Simulation summary

Q: What does DFT-r2SCAN give for Rb6(TeO3)TeF2 (space group R3m)?
A: The formation energy is -1.89 eV/atom.

Q: What does PBEsol, on the structure from r2SCAN+rVV10, of the electrons alone give for α-GeSe?
A: The refractive index in PBEsol is 4.202 and the birefringence in PBEsol is 0.150.
Measurements on GeSe (Pnma) find a refractive index of 4.25 (at 589 nm).

Task: estimate the DFT-r2SCAN result for the (102) surface plane of tetragonal CaPd2Si2 (space group I4/mmm).
Answer: work function 3.56 eV

Task: estimate the r2SCAN+rVV10 result for trigonal Li2HfI6 (space group P-31m).
Answer: calculated least direct gap 2.49 eV

Task: estimate the r2SCAN, of the electrons alone, at long wavelengths result for γ-In2S3 (space group P-3m1).
Answer: birefringence 0.354 and refractive index 2.615
As measured, In2S3 (γ, P-3m1) has a refractive index of 3.06 (300 K, As-doped).

Task: estimate the r2SCAN+rVV10 result for Ba2AsI (space group R-3m).
Answer: density-of-states mass of the electrons 1.081 mₑ, electron mass in the lightest direction 0.44 mₑ, electron mass in the heaviest direction 0.446 mₑ, electrons' distance to the next band at their edge 2.04 eV, density-of-states mass of the holes 8.422 mₑ and hole mass in the lightest direction 3.094 mₑ

Q: What does DFT-r2SCAN give for monoclinic BeP2O4F4 (space group C2/c)?
A: The calculated band gap is 7.14 eV.

Q: What does a calculation of effective masses (r2SCAN on HSE06+D3's structure, without spin-orbit coupling) give for Cd2SeBr2 (space group P-3m1)?
A: The mean hole mass is 1.15 mₑ, the density-of-states mass of the electrons is 1.19 mₑ, the electron mass in the lightest direction is 0.24 mₑ, the electron mass in the heaviest direction is 14.07 mₑ, the electrons' distance to the next band at their edge is 1.80 eV and the density-of-states mass of the holes is 3.75 mₑ.

Task: estimate the r2SCAN+rVV10 result for CsNaSb2S4 (space group P2/c).
Answer: energy above competing phases 29 meV/atom

Q: What does a switching path (energies and Berry phases in r2SCAN+rVV10) give for MnH3AsO6 (space group P63)?
A: The ideal switching field is 7.6 MV/cm.

Q: What does r2SCAN+rVV10 give for orthorhombic CsGeBr3 (space group Pmc21)?
A: The calculated band gap is 0.96 eV.

Q: What does DFT-r2SCAN give for orthorhombic Ba2GaSn (space group Amm2)?
A: The density is 5.06 g/cm³, the energy above competing phases is 51 meV/atom, the cohesive energy is 3.21 eV/atom and the states at Fermi level is 0.39 per eV per atom.

Task: estimate the DFT-r2SCAN result for trigonal Rb2Al2Sb2O7 (space group P-3m1).
Answer: density 4.10 g/cm³, energy above competing phases -52 meV/atom and cohesive energy 4.92 eV/atom

Task: estimate the DFT-r2SCAN result for Sr2GeTeSe3 (space group Ama2).
Answer: calculated band gap 1.81 eV

Q: What does DFT-r2SCAN give for monoclinic AgS2 (space group Cc)?
A: The density is 4.39 g/cm³ and the cohesive energy is 2.93 eV/atom.

Task: estimate the phonons alone in r2SCAN, at 300 K result for hexagonal ThPtAl (space group P-62m).
Answer: mean free path of electrons at 300 K in r2SCAN 11.3 nm

Task: estimate the DFT-PBE result for Li4Sr3Ge2Sb2 (space group Immm).
Answer: formation energy -0.71 eV/atom

Task: estimate the DFT-r2SCAN result for NaLiCdO2 (space group I212121).
Answer: density 4.44 g/cm³, energy above competing phases 35 meV/atom and cohesive energy 3.37 eV/atom

Q: What does r2SCAN with spin-orbit coupling give for rhombohedral Na5BaPbBi (space group R3m)?
A: The inversion energy by r2SCAN (negative if inverted) is -0.46 eV.

Task: estimate the r2SCAN+rVV10 result for rhombohedral Cs2Bi2GeTe5 (space group R3m).
Answer: density 6.21 g/cm³, energy above competing phases 35 meV/atom and cohesive energy 2.90 eV/atom

Q: What does DFT-HSE06 give for cubic Na3BF6 (space group Fm-3m)?
A: The calculated band gap is 8.81 eV.

Task: estimate the DFT-HSE06 result for monoclinic RuOsSi2 (space group P21).
Answer: calculated band gap 0.85 eV

Task: estimate the DFT-r2SCAN result for cubic Li2AuZn (space group F-43m).
Answer: formation energy -0.44 eV/atom

Q: What does DFT-r2SCAN give for Mg2Pd4PbSi (space group R-3m)?
A: The formation energy is -0.55 eV/atom.